| Formula | Space group | Theory | Result |
|---|---|---|---|
| γ-(NH<sub>4</sub>)<sub>2</sub>SiF<sub>6</sub> | - | r2SCAN+rVV10 | N 2p electron count per atom (filled states) 4.2; N 2p-band center vs. VBM (occupied states) -5.36 eV; H 1s electron count per atom (filled states) 0.4; H 1s-band center vs. VBM (occupied states) -5.42 eV; Si 3p electron count per atom (filled states) 0.6; Si 3p-band center vs. VBM (occupied states) -3.69 eV |
| Y<sub>2</sub>ZrIr<sub>2</sub>In<sub>3</sub> | Amm2 | r²SCAN | Y 4d electron count per atom (filled states) 2.1; occupied Y 4d band centre relative to E<sub>F</sub> -2.43 eV; Zr 4d electron count per atom (filled states) 2.9; occupied Zr 4d band centre relative to E<sub>F</sub> -2.61 eV; Ir 5d electron count per atom (filled states) 8.1; occupied Ir 5d band centre relative to E<sub>F</sub> -2.53 eV |
| CeW<sub>2</sub>Si<sub>2</sub>C | P4/mmm | r²SCAN | Si 3p electron count per atom (filled states) 2.8; occupied Si 3p band centre relative to E<sub>F</sub> -3.83 eV; C 2p electron count per atom (filled states) 3.2; occupied C 2p band centre relative to E<sub>F</sub> -4.69 eV |
| ScCu<sub>9</sub>Sn<sub>2</sub> | R-3m | r²SCAN | Sc 3d electron count per atom (filled states) 1.9; occupied Sc 3d band centre relative to E<sub>F</sub> -2.23 eV; Cu 3d electron count per atom (filled states) 9.8; occupied Cu 3d band centre relative to E<sub>F</sub> -3.15 eV; Sn 5s electron count per atom (filled states) 1.6; occupied Sn 5s band centre relative to E<sub>F</sub> -7.37 eV |
| Sc<sub>3</sub>Pd<sub>12</sub>Ga | P4/mmm | r²SCAN | Sc 3d electron count per atom (filled states) 1.7; occupied Sc 3d band centre relative to E<sub>F</sub> -2.57 eV; Pd 4d electron count per atom (filled states) 9.3; occupied Pd 4d band centre relative to E<sub>F</sub> -2.73 eV; Ga 4s electron count per atom (filled states) 1.3; occupied Ga 4s band centre relative to E<sub>F</sub> -6.13 eV |
| CsCN<sub>3</sub>O<sub>6</sub> | P2<sub>1</sub>/c | r²SCAN | Cs 5p electron count per atom (filled states) 6.0; Cs 5p-band center vs. VBM (occupied states) -5.77 eV; C 2p electron count per atom (filled states) 1.9; C 2p-band center vs. VBM (occupied states) -2.59 eV; N 2p electron count per atom (filled states) 1.8; N 2p-band center vs. VBM (occupied states) -7.55 eV |
| SnSiS<sub>3</sub> | P2<sub>1</sub>/c | r2SCAN+rVV10 | Sn 5s electron count per atom (filled states) 1.9; Sn 5s-band center vs. VBM (occupied states) -5.08 eV; Sn 5p electron count per atom (filled states) 1.6; Si 3p electron count per atom (filled states) 2.2; S 3p electron count per atom (filled states) 4.6; S 3p-band center vs. VBM (occupied states) -3.03 eV |
| CsAuF<sub>4</sub> | Immm | r²SCAN | Cs 5p electron count per atom (filled states) 6.0; Cs 5p-band center vs. VBM (occupied states) -5.05 eV; Au 5d electron count per atom (filled states) 8.6; Au 5d-band center vs. VBM (occupied states) -2.70 eV; F 2p electron count per atom (filled states) 5.6; F 2p-band center vs. VBM (occupied states) -2.59 eV |
| Rb<sub>2</sub>AgSc<sub>3</sub>F<sub>12</sub> | R-3m | r²SCAN | Rb 4p electron count per atom (filled states) 6.0; Rb 4p-band center vs. VBM (occupied states) -9.31 eV; Ag 4d electron count per atom (filled states) 10; Ag 4d-band center vs. VBM (occupied states) -0.53 eV; Sc 3d electron count per atom (filled states) 1.0; Sc 3d-band center vs. VBM (occupied states) -4.66 eV |
| Sr2PtGeN | P21/m | r²SCAN | N 2p electron count per atom (filled states) 4.5; occupied N 2p band centre relative to E<sub>F</sub> -3.06 eV |
| NdPt<sub>2</sub>Ge<sub>2</sub> | P4/nmm | r²SCAN | Nd 5d electron count per atom (filled states) 2.2; occupied Nd 5d band centre relative to E<sub>F</sub> -2.75 eV; Pt 5d electron count per atom (filled states) 9.0; occupied Pt 5d band centre relative to E<sub>F</sub> -4.01 eV; Ge 4s electron count per atom (filled states) 1.4; occupied Ge 4s band centre relative to E<sub>F</sub> -9.43 eV |
| La2MnRh3Ge4 | P-4m2 | r²SCAN | Rh 4d electron count per atom (filled states) 8.4; occupied Rh 4d band centre relative to E<sub>F</sub> -2.60 eV; Ge 4s electron count per atom (filled states) 1.4; occupied Ge 4s band centre relative to E<sub>F</sub> -8.93 eV; Ge 4p electron count per atom (filled states) 2.8; occupied Ge 4p band centre relative to E<sub>F</sub> -3.13 eV |
| BaSn(AsO4)2 | P-3 | r²SCAN | Ba 5p electron count per atom (filled states) 6.0; Ba 5p-band center vs. VBM (occupied states) -10.25 eV; Sn 5s electron count per atom (filled states) 0.6; Sn 5s-band center vs. VBM (occupied states) -7.33 eV; Sn 5p electron count per atom (filled states) 0.9; Sn 5p-band center vs. VBM (occupied states) -4.88 eV |
| CaGa<sub>2</sub>Al<sub>6</sub> | P4/mmm | r²SCAN | Ga 4s electron count per atom (filled states) 1.1; occupied Ga 4s band centre relative to E<sub>F</sub> -6.85 eV; Ga 4p electron count per atom (filled states) 2.6; occupied Ga 4p band centre relative to E<sub>F</sub> -3.22 eV; Al 3p electron count per atom (filled states) 2.1; occupied Al 3p band centre relative to E<sub>F</sub> -4.30 eV |
| YRh6Ge3Si | P-6m2 | r²SCAN | Y 4d electron count per atom (filled states) 2.0; occupied Y 4d band centre relative to E<sub>F</sub> -2.95 eV; Rh 4d electron count per atom (filled states) 8.4; occupied Rh 4d band centre relative to E<sub>F</sub> -2.81 eV; Ge 4s electron count per atom (filled states) 1.3; occupied Ge 4s band centre relative to E<sub>F</sub> -9.45 eV |
| HfPt<sub>6</sub>Zn | P4/mmm | r²SCAN | Hf 5d electron count per atom (filled states) 3.0; occupied Hf 5d band centre relative to E<sub>F</sub> -3.75 eV; Pt 5d electron count per atom (filled states) 9.0; occupied Pt 5d band centre relative to E<sub>F</sub> -3.45 eV; Zn 3d electron count per atom (filled states) 10; occupied Zn 3d band centre relative to E<sub>F</sub> -7.08 eV |